Computed values

r2SCAN meta-GGA gives infinite-layer SrCuO2 (space group P4/mmm) a magnitude of the Cu quadrupole coupling constant of 4.29 MHz, a highest Cu NQR frequency of 2.14 MHz, an EFG Vzz (O) of 13.0 ×10²¹ V/m², a (Vxx − Vyy)/Vzz at the O site of 0.50, a magnitude of the O quadrupole coupling constant of 8.04 MHz and a highest O NQR frequency of 2.31 MHz.
r2SCAN+rVV10 gives monoclinic RbCuHgCl4 (space group P21/m) a magnitude of the Cu quadrupole coupling constant of 46.5 MHz and a highest Cu NQR frequency of 23.8 MHz.
r2SCAN meta-GGA gives orthorhombic Zr4PtZn3 (space group Pmm2) a colour parameter L* of 75, a colour parameter a* of 1, a CIELAB b* of 7 and a CIELAB chroma of 7.
r2SCAN+rVV10 predicts that rhombohedral Ba4PuS6 (space group R-3c) has a largest magnetic moment from the spin density integrated over an atomic sphere of 3.98 Bohr magnetons, an avg. spin splitting (VBM − 1 eV to VBM) of 0.012 eV, an average spin splitting in the lowest 1 eV of unoccupied states of 0.002 eV and an energy of the lowest competing magnetic order relative to the lowest altermagnetic order of 0.5 meV per magnetic atom.
r2SCAN meta-GGA predicts that Ba2CrNpS6 (space group C2/m) has an avg. Bader vol. (Ba) of 26.4 Å³, an avg. Bader vol. (Cr) of 9.6 Å³, an avg. Bader vol. (Np) of 17.6 Å³ and an avg. Bader vol. (S) of 26.9 Å³.
r2SCAN+U gives triclinic Li3Cr2(PO4)2F2 (space group P-1) a hole band mass in a direction inclined at 3° to [001] of 3.9 mₑ and a hole effective mass mh* at 10° from the b* axis of 20 mₑ.
r2SCAN meta-GGA gives Mg3IrO6 (space group R-3) a ∂Eg/∂p of -2.4 meV/GPa, a calculated dE_g/d ln V of 0.34 eV, a calculated aV (lowest direct gap) of 0.18 eV, a logarithmic derivative of the magnetic moment with respect to volume of 0.14 and a bulk modulus under hydrostatic loading of 144 GPa.
r2SCAN+rVV10 gives rhombohedral MgIn2S4 (space group R-3m) a heat of formation of -1.02 eV per atom.
r2SCAN meta-GGA gives monoclinic CuAuF6 (space group P21/c) an E above hull of 44 meV per atom, an atomization energy per atom of 2.94 eV per atom, a crystal density of 5.78 g/cm3 and an energy of formation including the spin-orbit interaction of -1.383 eV per atom.
HSE06 hybrid DFT predicts that triclinic BaAg2SnSe3S (space group P1) has a calculated minimum direct band gap of 1.32 eV, a calculated band gap including spin-orbit coupling of 0.98 eV and a calculated minimum direct band gap with spin-orbit coupling of 1.32 eV.
HSE06 hybrid DFT predicts that orthorhombic BeGaVO4 (space group Cmcm) has a calculated electronic band gap of 3.37 eV.
r2SCAN meta-GGA gives orthorhombic SrIrPtAl5 (space group Imm2) an Im ε_inter at ħω = 0.5 eV of 49, an Im ε_inter at ħω = 0.75 eV of 36, an Im ε_inter at ħω = 1 eV of 31, an Im ε_inter at ħω = 1.25 eV of 32, an Im ε_inter at ħω = 1.5 eV of 25 and an Im ε_inter at ħω = 2 eV of 12.
r2SCAN+rVV10 gives rhombohedral K3Sc3HfSe8 (space group R-3m) a mean atoms-in-molecules (AIM) charge on K of 0.80 e, a mean atoms-in-molecules (AIM) charge on Sc of 1.82 e, a mean atoms-in-molecules (AIM) charge on Hf of 2.13 e and a mean atoms-in-molecules (AIM) charge on Se of -1.25 e.
r2SCAN meta-GGA predicts that hexagonal BaRh4B (space group P6/mmm) has an intensity reflection coefficient at 450 nm of 57 %, an intensity reflection coefficient at 550 nm of 59 %, an intensity reflection coefficient at 633 nm of 62 % and an intensity reflection coefficient at 650 nm of 62 %.
r2SCAN meta-GGA gives monoclinic CuRh(SO4)2 (space group C2/m) an avg. Bader vol. (Cu) of 10.9 Å³, an avg. Bader vol. (Rh) of 12.5 Å³, an avg. Bader vol. (S) of 3.7 Å³ and an avg. Bader vol. (O) of 13.4 Å³.
r2SCAN+rVV10 predicts that trigonal Li2ZrCl6 (space group P-31c) has a conduction-band density-of-states effective mass of 12 mₑ, a conduction band effective density of states Nc at 300 K of 1e+21 per cm³, an E_CB2 − E_CB1 of 0.00 eV, a valence-band hole effective mass of 1.7 mₑ, a density-of-states mass md* for holes of 3.6 mₑ and a NV (300 K) of 1.7e+20 per cm³.